DFT results

(110) facet of MgF2, reaction MgH2* → Mg vacancy + MgH2(g) at a top Mg atom (originally bonded to 5 F), 1.58 nm² cell | HSE06-D3(BJ)//r²SCAN+rVV10 (remark: not checked against measurements) | desorption energy of the etch product: 4.39 eV
SiBr3I/t-WSi2(112) (Si-terminated) | detailed balance with unit sticking on optB88-vdW//rev-vdW-DF2 (remark: the same calculation in rev-vdW-DF2 missed its lab check on binding energies; an adsorbate has partly split) | log10 of the desorption rate constant in s⁻¹ (200 °C): 4.0 | log10 of the desorption rate constant in s⁻¹ (300 °C): 6.1 | log10 of the desorption rate constant in s⁻¹ (400 °C): 7.5
Ag diffusing along the Σ7 (321) grain boundary with symmetric tilt about [-111] in face-centred cubic Au | RPBE (remark: the same calculation in r2SCAN missed its lab check; may depend on the cell's width) | migration barrier of the Ag interstitial or interstitialcy (along [-111]): 0.48 eV | migration barrier of the Ag interstitial or interstitialcy (along [1-45]): 0.48 eV
gaseous YCl3(AsH3), name: (arsine)trichloroyttrium | binary-encounter-Bethe (BEB) theory on Hartree-Fock orbitals with an ωB97M-V threshold (remark: not checked against measurements; its ionization threshold is unsure; Hartree-Fock's electronic state may differ from DFT's) | total electron-impact ionization cross section at 100 eV: 17.2 Å² | total electron-impact ionization cross section at 200 eV: 13.1 Å² | total electron-impact ionization cross section at 500 eV: 7.49 Å² | total electron-impact ionization cross section at 1000 eV: 4.48 Å²
RuAl growth by thermal ALD on aluminum-terminated RuAl(100) from Ru3(CO)12, then the aluminum precursor Al(N(CH3)2)3 and finally H2, doses: 10 Pa for 2 s then 100 Pa for 10 s then 100 Pa for 10 s, with 5 s purges | a mean-field microkinetic model on optB88-vdW//rev-vdW-DF2 (worse than guessing on published processes) (remark: this model missed its lab check; growth from the precursor alone may be false; the model has no sink for the precursor's carbon, so any that stays limits growth; the cycles deposit an excess of the co-reactant's metal, off the film's composition, with solid C favoured; the co-reactant alone keeps depositing its own metal) | net Al growth per cycle (400 °C): 100 atoms/nm² | net Ru growth per cycle (400 °C): 0.34 atoms/nm²
4H-carborundum in P6_3mc, interstitial Pt, net spin 1 μB at charge +1 and 0 μB at charge 0 | r2SCAN meta-GGA (remark: such energies were too low in their lab check) | vertical emission energy if radiative (electron capture at charge +1): 1.33 eV | vertical photoionization energy (electron release from charge 0): 2.26 eV | vertical emission energy if radiative (hole capture at charge 0): 0.35 eV | vertical photoionization energy (hole release from charge +1): 1.28 eV
the reaction MoN(CO)2* → MoN(CO)* + CO* on Mo(110) | harmonic transition-state theory on rev-vdW-DF2 (remark: this method missed its lab check on barriers) | log10 of the forward rate constant in s⁻¹ (200 °C): 9.2 | log10 of the forward rate constant in s⁻¹ (300 °C): 9.8 | log10 of the forward rate constant in s⁻¹ (400 °C): 10.3 | log10 of the backward rate constant in s⁻¹ (300 °C, per site at unit coverages): 11.9
Ge4Se3S in P-1, interstitial Cl, an ordered alloy | G0W0@r²SCAN + r²SCAN+rVV10 relaxation energies (remark: a lower state may be missing; not converged with the cell's size; not checked against measurements) | transition level above valence band (+1/-1): 0.72 eV
a-In-Ga-Zn-O (In:Ga:Zn = 1:3:2) containing an H_i defect, 168-atom sample no. 5 | DD-PBE0 (remark: a learned potential made the glass; the activation energy is too high, to judge by measurements; the highest saddle's energy is only estimated) | long-range migration barrier from the deepest site (charge +1): 1.50 eV
am-InGaZnO4 with a surface OH concentration of 6.9 per nm², Zn atom (in HOZn; bonded to O, and to 3 O of the surface) of the adsorbed product of the step O-ZnEt* + H2O → O-Zn(OH)* + C2H6 (earlier: ZnEt2 binds at O-H and loses Et as C2H6), coverage 0.86 per nm² | r²SCAN ΔSCF on r²SCAN+rVV10 geometries (remark: its lab check passed, but had no case like this; one small patch, and a learned potential made the glass; the surface is metastable, as it has a lower form; its calibration, in a metal, may not carry over; the product may have lower forms) | core-level Zn 2p3/2 binding energy (from the vacuum level of the adsorbate-free surface, calibrated to one measured line): 1026.83 eV
H-covered Si(110) surface, apart from the reacting sites, reaction F* + H* → HF(g) (recombinative desorption) at two bonded surface atoms (Si-F and Si-H), 1.25 nm² cell | transition-state theory on HSE06-D3(BJ)//r²SCAN+rVV10 with a ωB97M-V cluster correction (remark: r2SCAN+rVV10 missed its lab check on barriers; the products lie above the transition state) | log10 of the rate constant of crossing the barrier in s⁻¹ (400 °C): -10.0 | log10 of the rate constant of crossing the barrier in s⁻¹ (600 °C): -4.6 | log10 of the rate constant of crossing the barrier in s⁻¹ (800 °C): -1.3 | log10 of the rate constant of crossing the barrier in s⁻¹ (1000 °C): 1.1
amorphous SiO2 film surface with an areal OH density of 4.1/nm², inhibitor layer of 2,2,6,6-tetramethyl-3,5-heptanedione (enol) (bound by Hthd + OH* → C11H19O2* + H2O), 1.45 nm² cell | rev-vdW-DF2//r²SCAN+rVV10 (remark: r2SCAN+rVV10 missed its lab check on layers' densities and losses; one patch of a glass that a learned potential made; the full layer is unfavourable at 200 °C and 100 Pa; the slab has a lower form) | saturation coverage (until sites run out or further molecules gain over 0.6 eV less than the first): 1.4 molecules per nm²
CuAl in C2/m, 0.2 at.% excess Al, cell with β = 125° | RPBE + dilute-defect thermodynamics (remark: the same calculation in r2SCAN missed its lab check on diffusion in compounds) | effective activation energy at 300 °C of diffusion by the Al vacancy, formation plus migration (along c): 1.88 eV | effective activation energy at 300 °C of diffusion by the Cu vacancy, formation plus migration (along c): 1.23 eV | effective activation energy at 300 °C of diffusion by the Al interstitial, formation plus migration (along c): 1.58 eV | effective activation energy at 300 °C of diffusion by the Cu interstitial, formation plus migration (along c): 2.04 eV
cubic calcium difluoride, Ge-on-Ca substitution, in the growth that favours it most, with chemical potentials relative to the elements of 0 eV for Ge and -5.87 eV for Ca | r²SCAN with HSE06 band edges (remark: an unsure finite-size correction; not checked against measurements) | formation energy with Fermi level at valence band top (charge -3): 25.38 eV | formation energy with Fermi level at valence band top (charge -4): 34.57 eV
polar orthorhombic ZrO2 (space group 29) with cation-site Mg at 6.25% and compensating O vacancies on 3.12% of the O sublattice, (111) film at 0% biaxial strain, one quasi-random Zr30Mg2O62 cell | HSE06 on r²SCAN+rVV10 geometries (remark: not checked against measurements) | calculated band gap (counting any defect levels): 5.3 eV
gas-phase dissociation InMeEt → InMe + C2H5 | ωB97M-V//ωB97X-D3(BJ) (remark: not checked against measurements) | bond dissociation energy at 0 K: 0.89 eV
[RuF(OH)4(H2O)]⁻(aq), octahedral, triplet | ωB97M-V/SMD//B3LYP-D4 with no outer waters | HOMO energy: -9.174 eV | LUMO energy (may be a diffuse state): -0.347 eV | continuum solvation energy: -358.4 kJ/mol | dipole moment (about the center of mass): 5.24 D
Sr2Cu6P5 in I4/mmm, r2SCAN structure | LAK | ballistic conductance per area (across the (001) plane): 0.180 ×10¹⁵ S/m² | ballistic conductance per area (across the (100) plane): 0.241 ×10¹⁵ S/m² | ballistic conductance per area (across the (110) plane): 0.231 ×10¹⁵ S/m² | ballistic conductance per area (across the (101) plane): 0.241 ×10¹⁵ S/m² | ballistic conductance per area (across the (111) plane): 0.231 ×10¹⁵ S/m²
m-hafnium(IV) oxide, interstitial Ti, charge +1, spin 1/2, about Ci symmetry, nucleus: Hf with 7 O at 2.05 to 2.24 Å, 2.96 Å from the atom with the most spin, mean of 2 alike | HSE06 hybrid DFT (remark: hardly checked against measurements for such a metal; the isotropic part lacks core polarization) | isotropic ¹⁷⁷Hf hyperfine coupling a: -7.40 MHz | axial ¹⁷⁷Hf hyperfine coupling b (A∥ = a + 2b): 1.23 MHz
Yb-doped monoclinic HfO2 (P21/c) with Yb on 6.25% of cation sites and charge-compensating vacancies on 1.56% of O sites, stress-free, one quasi-random Hf30Yb2O63 cell | HSE06 on r²SCAN+rVV10 geometries (remark: not checked against measurements; 4f levels left out) | highest filled level relative to the polar Pca21 phase's (aligned at the anions): 0.02 eV | lowest empty level relative to the polar Pca21 phase's (aligned at the anions): 0.21 eV
a-In-Ga-O (cation ratio In:Ga = 1:1), O atom (bonded to 1 In and 2 Ga; 2.57 Å from the defect) at interstitial H (charge -1; as a hydroxyl; nearest metals Ga at 2.4 Å, Ga at 2.5 Å, Ga at 2.5 Å, Ga at 2.8 Å and In at 2.9 Å) | HSE06 on r²SCAN geometries (remark: such values missed their lab check; a learned potential made the glass; it may ionize in a larger cell; metals trap two of the electrons, and in HSE06 such forms are almost never as stable as charge +1; includes a lasting rearrangement of the glass) | quadrupole coupling C_Q of ¹⁷O: -3.22 MHz
hydroxyl-terminated cubic bixbyite In2O3(111) carrying 3.4 bridging OH groups per nm², after 3.4 OH groups per nm² were each replaced by one Cl, reaction OH(surface) + HCl(g) → Cl(surface) + H2O(g), 1.78 nm² cell | r²SCAN+rVV10 (remark: not checked against measurements) | mean reaction energy (from zero up to this coverage): -0.72 eV | mean reaction energy (from 2.3 per nm² up to this coverage): -0.36 eV
wurtzite aluminium nitride, pair made of a C-on-N substitution and a N-site vacancy, charge +3, spin 1/2, about Cs symmetry, nucleus: Al with 3 N at 1.88 to 1.89 Å and 1 C at 1.93 Å, 1.93 Å from the atom with the most spin | r²SCAN on HSE06 geometries | quadrupole coupling eQVzz/h of ²⁷Al: -3.82 MHz | net spin on the atom (in its Voronoi cell): 0.001 electrons
iridium in Fm-3m, substitutional-interstitial Cu-C pair (Cu on the Ir site), 108-site supercell, 2.04 Å apart, sharing 4 host neighbours, C beside 5 Ir | r2SCAN meta-GGA | change in the relaxation volume on pairing: -0.5 Å³ | largest displacement of a host atom: 0.10 Å | Bader charge of Cu: 0.46 e | shortest Cu-Ir distance: 2.65 Å | displacement of Cu off the lattice site: 0.12 Å | Bader charge of C: -0.64 e